Computed values

interfacial B in the Mo(110)/Si3N4(0001) coincidence interface (beta polymorph of Si3N4), interfacial solute density of one atom per 1.05 nm², 15:2 surface cells in coincidence at 19.5°, Si3N4 side strained by 3.6% and 1.5% by RPBE (remark: the same calculation in r2SCAN missed its lab check; an idealized interface, with no sites tried inside the Si3N4; the fracture surfaces are metastable) => Rice-Wang change in the work of separation per solute atom (negative if embrittling) (solute on the Mo fracture surface) -0.10 eV